First-principles data

Task: estimate the DFT (r2SCAN) result for Y2Sc2Si2C [I4/mmm].
Answer: E$_{f}$ -0.9 eV/atom

Task: estimate the DFT (r2SCAN) result for InIrLiNb [F-43m, #216].
Answer: net spin moment 0.0 μB/atom

Task: estimate the r²SCAN+rVV10 result for ReAlSi [Cm].
Answer: m$_{e}$* 0.51 m₀

Task: estimate the DFT (r2SCAN) result for Si$_{4}$Th$_{3}$ [Immm, #71].
Answer: electron-phonon resistivity at 300 K along the direction of highest conductivity 20.42 uOhm cm, ρ$_{max}$/ρ$_{min}$ over crystal directions 2.27, r2SCAN electron-phonon resistivity at 77 K in the Ziman approximation 4.21 uOhm cm, r2SCAN phonon-limited TCR at 300 K 0.377 % per K, r2SCAN Drude scattering time τ at 300 K 10.1 fs and r2SCAN plasma frequency 4.07 eV

Task: estimate the r²SCAN+rVV10 result for CoNaP$_{2}$S$_{6}$ [P312, #149].
Answer: mass per unit volume 2.77 g/cc, E$_{hull}$ (compound itself excluded from the hull) 46 meV per atom and cohesive energy E$_{c}$ 3.68 eV/atom

Task: estimate the r²SCAN+rVV10, from the optical spectrum result for ZnC2 [P-6m2].
Answer: free-carrier plasma energy 5.04 eV

Q: What does r²SCAN with independent particles and HSE06's gap, where absorption reaches 1 per μm give for clinopyroxene CaZnGe2O6 [C2/c] (remark: by direct transitions alone, 0.51 eV above the indirect gap)?
A: The absorption onset (α = 1 μm⁻¹) is 5.02 eV.

Task: estimate the r²SCAN's bands with HSE06's correction to the gap (with spin-orbit coupling) result for rhombohedral caesium germanium chloride (temperature: 300, carriers: holes, doping: 18).
Answer: bandgap calculated with spin–orbit coupling (SOC) 2.34 eV

Task: estimate the DFT-PBEsol result for MoTi [Pm-3m, #221].
Answer: electron-phonon-coupling-weighted log-average phonon energy 11.6 meV, clean-limit London penetration depth 38 nm, intrinsic coherence length ξ$_{0}$ 9 nm, Fermi-surface variation of the superconducting energy gap Δ 19 % and λ⟨ω²⟩ 520 meV²

In the lab, SiS2 (Ibam) shows a formation enthalpy of -250.6 kJ/mol (298 K).
Task: estimate the r²SCAN+rVV10 result for silicon disulfide (SiS$_{2}$) [P4$_{2}$/nmc, #137].
Answer: E$_{f}$ -0.7 eV/atom

Task: estimate the r²SCAN+rVV10 result for C$_{38}$P$_{7}$Sr$_{14}$ [P-3, #147].
Answer: E$_{f}$ -0.4 eV/atom

Task: estimate the r²SCAN+rVV10 result for ClNO$_{2}$Rb$_{2}$ [Amm2, #38].
Answer: cell volume per atom 22 Å³/atom